First-principles data

Crystal & Symmetry & System & Method & Remark & Result \\
\hline
AuCN & R3m & - & r2SCAN+D3(BJ) & - & elastic constant C44 -1.40 GPa \\
BaCu$_{2}$O$_{3}$ & Cmmm & - & DFT-PBEsol & - & density of states within about 0.2 eV of the Fermi level 0.304 states/eV per atom \\
Cl$_{6}$SnTi & Fm$\bar{3}$m & - & DFT (LDA) & - & formation energy -1.5 eV/atom \\
LuMg$_{2}$O$_{6}$Sb & C2/m & - & DFT-HSE06 & - & theoretical band gap 4.3 eV \\
Co$_{4}$RhTi$_{3}$ & R$\bar{3}$m & - & PET-OMat-S (machine-learned potential) & - & formation energy -0.4 eV/atom \\
BIr$_{4}$Si & C2/m & - & MACE-MPA-0 (machine-learned potential) & without LO-TO splitting & highest zone-center phonon frequency 524 cm-1 \\
NbMoS4 & P2/m & - & HSE06+D3(BJ) & - & density of states within about 0.2 eV of the Fermi level 0.343 states/eV per atom \\
L12 Fe3Pt & Pm-3m & +4.5% uniaxial strain along [110] & DFT-PBEsol & doubtful: the cells may differ in a second way, such as a distortion that only some of them made, so their differences needn't come from the stated change & density of states within about 0.2 eV of the Fermi level 0.993 states/eV per atom \\
Mg$_{7}$Zn & P$\bar{6}$m2 & uniaxial [1$\bar{1}$00] strain of +1% & DFT-PBEsol & - & mean transverse strain -0.208 % \\
TaNb2Cr2N5 & Imm2 & - & DFT-r2SCAN & - & net magnetic moment 0.5 μB/atom \\
CoNbSi & P$\bar{6}$2m & - & DFT-r2SCAN & doubtful: it includes the strain energy of another functional's geometry & formation energy -0.5 eV/atom \\
Mn2B3 & Cmcm & spins alternating (001) planes & DFT-r2SCAN & - & net magnetic moment 0.0 μB/atom \\
Ge$_{3}$La$_{3}$Ru$_{2}$ & C2/m & +2% biaxial strain parallel to (010), zero out-of-plane strain & DFT-HSE06 & - & density of states within about 0.2 eV of the Fermi level 0.294 states/eV per atom; energy relative to the unstrained cell 8.252 meV/atom; mean in-plane stress, positive in tension 2.712 GPa \\
Mn2Ga2AlIn & Amm2 & - & DFT-r2SCAN & - & theoretical band gap 0.0 eV \\
Rh$_{3}$Ti$_{5}$ & P4/mmm & - & DFT-r2SCAN & - & density of states within about 0.2 eV of the Fermi level 0.694 states/eV per atom \\
GeIr$_{2}$Ni$_{2}$Si & P4/mmm & - & MACE-MPA-0 (machine-learned potential) & - & elastic constant C44 40.36 GPa; Poisson's ratio (Hill average) 0.358; longitudinal speed of sound in a polycrystal 4.743 km/s; transverse speed of sound in a polycrystal 2.229 km/s; elastic Debye temperature 306.2 K \\